| crystal | symmetry | case | functional | remark | result |
|---|---|---|---|---|---|
| In$_{3}$Ga$_{3}$SeS$_{2}$Te$_{3}$ | - | two-dimensional crystal | PBEsol | doubtful | valence band maximum below the vacuum level 4.68 eV |
| BiSb3Se2Te4 | Pm | sheet, 1 layer | rev-vdW-DF2 | doubtful | electron affinity 3.32 eV |